DFT results

Within GFN1-xTB (tight binding), ordered AlP$_{0.25}$As$_{0.75}$ in I-42m, tetragonal is found to have a shear modulus (Hill average) of 30.71 GPa, a Young's modulus (Hill average) of 80.13 GPa, an elastic constant C11 of 94.76 GPa, an elastic constant C12 of 55.21 GPa, an elastic constant C13 of 55.48 GPa and an elastic constant C33 of 93.67 GPa.